DFT results

r2SCAN+rVV10 predicts that polar orthorhombic (Pca21) ZrO2 with Ba on 3.12% of the cation sites and compensating vacancies on 1.56% of the O sites ((001) film at +2% biaxial strain, one quasi-random Zr31BaO63 cell) has a mass density of 5.857 g/cm^3 and an ω$_{eff}$ of the polar phonons of 278 cm^-1.

r2SCAN+rVV10 predicts that the reaction PHC(CH3)3* → PC(CH3)3* + H* (decomposition of an adsorbed fragment; the group's H moves to a surface Si atom that is three or more bonds from its site, and its P atom bonds to a surface Si atom that is two bonds from its site) at the two atoms of one dimer (Si-PHC(CH3)3 and Si-H) on otherwise adsorbate-free Si(001)-(2×1) (2.36 nm² supercell) has a new H-Si bond length in the product of 1.49 Å and a new P-Si bond length in the product of 2.40 Å.

RPBE//r2SCAN+rVV10 gives tricarbonyl(trimethylenemethane)ruthenium adsorbed on TiN(111), with a full layer of F in the places of the next N (0.93 nm² cell) (remark: not checked against measurements) a molecular adsorption energy, E(surface + molecule) − E(surface) − E(molecule) of 0.28 eV.

ωB97M-V/SMD//B3LYP-D4 with 12 explicit outer waters gives [La(HO$_2$)(OH)(H$_2$O)$_6$]+ in water (capped square antiprismatic, singlet, ligand bound by 1 O and 1 OH, protonated at coordinated O; ligand, in any protonation state: peroxide) a total intrinsic atomic orbital (IAO) charge on the outer waters of 0.06 e.